Y₂Ag₂SeS₃ [Cm, monoclinic] by DFT (PBEsol) => formation energy -1.3 eV/atom
Sr₂Au₃Ge [R-3m, rhombohedral] by r2SCAN+rVV10 => formation energy -0.6 eV/atom
Ba₂NI [R-3m, rhombohedral] by hybrid DFT (HSE06) => calculated smallest direct gap 1.984 eV, hole mass (harmonic mean over directions) 1.602 m_e
SrCaAl₂ [Amm2, orthorhombic] by WC (remark: doubtful: it includes the strain energy of another functional's geometry) => formation energy -0.2 eV/atom
Sc₂CdO₄ [R3m, rhombohedral], constrained to the Sc₂ZnO₄ lattice by hybrid DFT (HSE06) => calculated smallest direct gap 4.029 eV
LaYSiSe [R3m, rhombohedral] by DFT (PBEsol) => elastic constant C13 51.92 GPa, elastic constant C33 107.1 GPa, elastic constant C44 58.32 GPa, Drude plasma energy (mean over directions) 1.988 eV, Drude plasma energy (in the basal plane) 2.158 eV, Drude plasma energy (along c) 1.594 eV
Mo₃Pt [P2/m, monoclinic] by hybrid DFT (HSE06) => density of states within about 0.2 eV of the Fermi level 0.643 states/eV per atom, mean Fermi velocity 4.596 10⁵ m/s
HfAlB₄ [P6/mmm, hexagonal], 1/1 superlattice by r2SCAN+SOC => density of states within about 0.4 eV of the Fermi level 0.180 states/eV per atom